formula; space group; case; method; lowest optical phonon frequency at Γ (imaginary shown as negative) [1/cm]; ε_∞ (isotropic average); long-wavelength index of refraction (isotropic average); linear birefringence (e-ray index minus o-ray index)
HfO8SiZr2; I-42m, no. 121; at 20 GPa; PBEsol; 138.8; 4.922; 2.219; -0.068